{"compound": "(010) HgAg2GeS3Te surface", "space_group": "Cm", "system": "8.0 Å thick film", "method": "HISS", "remark": "doubtful: it includes the strain energy of another functional's geometry", "E_surf [J/m^2]": 0.2}
{"compound": "(100) MoYO3 surface", "space_group": "Pnma", "system": "11.8 Å thick film", "method": "r²SCAN", "remark": "not the ground state", "E_surf [J/m^2]": 1.5}